Computed values

Formula & Space group & Case & Functional & E$_{ZPL}$ (hole capture, initial charge 0) [eV] & Franck–Condon relaxation energy on hole trapping by the 0 charge state [eV] & avg. phonon energy (h⁺ capture at q = 0) [meV] & Lower limit on the Huang–Rhys factor for hole capture by a center of charge 0 & Crossing-point barrier for nonradiative multiphonon hole capture by the center in charge state 0 [eV] & PL band maximum ħω_max for radiative capture of a VBM hole in charge state 0 [eV] \\
\hline
Li4GeO4 & Cmcm & Sb on Ge's site & r2SCAN with HSE06 band edges & 3.71 & 1.51 & 66 & 22.7 & 0.80 & 2.20 \\